OH-terminated α-cristobalite SiO₂(101) with 4.9 single Si-OH groups per nm², band of the antisymmetric deformation of CH3 bonded to Si (6 modes per cell) at the reacting site before the step O-SiMe3* + SiH2(NEt2)2 → O-SiH2(NEt2)* + SiMe3(NEt2) (earlier: SiMe3(NMe2) binds at O-H and loses NMe2 as HNMe2), lateral cell size 1.6 nm² by r2SCAN+rVV10 (remark: such values missed their lab check in r2SCAN+rVV10) -> harmonic wavenumber (intensity-weighted mean) 1455 cm-1, harmonic wavenumber with D in place of H 1049 cm-1